compound; space group; theory; result
monoclinic Cd₃HgMg₂Te₆; C2; PET-MAD-S 1.6+D3(BJ) (machine-learned potential); "isotropic shear modulus μ (Hill approximation) 11.37 GPa; modulus of elasticity (Hill average) 31.10 GPa; frequency of the highest optical mode at Γ in the computed cell 268.6 1/cm; ΔH_mix relative to MgHg₂Te₃ (I4̄m2) and MgCd₂Te₃ (I4̄m2) 0.240 meV/atom; ν_VRH 0.368; polycrystalline longitudinal elastic wave velocity v_l 3.147 km s⁻¹"
tetragonal AsP₃Te₄Th₄; I4̄2m; SevenNet-l3i5 (machine-learned potential); "isotropic shear modulus μ (Hill approximation) 21.45 GPa; modulus of elasticity (Hill average) 58.59 GPa; frequency of the highest optical mode at Γ in the computed cell 275.4 1/cm; ν_VRH 0.365; polycrystalline longitudinal elastic wave velocity v_l 3.487 km s⁻¹; isotropic aggregate V_S 1.605 km s⁻¹"
monoclinic Bi₃Sb₃Se₄Te₅; Cm; MACE-MPA-0+D3(BJ) (machine-learned potential); "isotropic shear modulus μ (Hill approximation) 16.80 GPa; modulus of elasticity (Hill average) 43.15 GPa"
tetragonal Cd₄MgS₄Te; I4̄m2; PET-OMat-S+D3(BJ) (machine-learned potential); "isotropic shear modulus μ (Hill approximation) 14.26 GPa; modulus of elasticity (Hill average) 39.33 GPa; stiffness matrix element C11 81.92 GPa; stiffness matrix element C12 35.61 GPa; stiffness matrix element C13 48.64 GPa; stiffness matrix element C33 59.38 GPa"
trigonal GeSSn₂Te₂; P3m1; DFT-PBEsol; "isotropic shear modulus μ (Hill approximation) 27.66 GPa; modulus of elasticity (Hill average) 68.60 GPa; stiffness matrix element C11 90.42 GPa; stiffness matrix element C12 25.57 GPa; stiffness matrix element C13 30.12 GPa"
tetragonal Hg₂SSe; P4̄m2; Stillinger-Weber (force field); "isotropic shear modulus μ (Hill approximation) 21.27 GPa; modulus of elasticity (Hill average) 56.99 GPa; ΔH_mix relative to HgSe (F4̄3m) and HgS (F4̄3m) 3.658 meV/atom; ν_VRH 0.340; polycrystalline longitudinal elastic wave velocity v_l 3.311 km s⁻¹; isotropic aggregate V_S 1.631 km s⁻¹"
orthorhombic As₃Ca₂Cs₃Rb₂; Imm2; PET-MAD-S 1.6+D3(BJ) (machine-learned potential); "isotropic shear modulus μ (Hill approximation) 12.98 GPa; modulus of elasticity (Hill average) 32.40 GPa; frequency of the highest optical mode at Γ in the computed cell 195.5 1/cm; ΔH_mix relative to Rb₅Ca₂As₃ (I4/mmm) and Cs₅Ca₂As₃ (I4/mmm) 9.684 meV/atom; ν_VRH 0.249; polycrystalline longitudinal elastic wave velocity v_l 3.154 km s⁻¹"
WMoSi4; I41/amd; MACE-MPA-0 (machine-learned potential); "isotropic shear modulus μ (Hill approximation) 188.3 GPa; modulus of elasticity (Hill average) 460.7 GPa; stiffness matrix element C11 582.7 GPa; stiffness matrix element C12 120.2 GPa; stiffness matrix element C13 129.3 GPa; stiffness matrix element C33 574.4 GPa"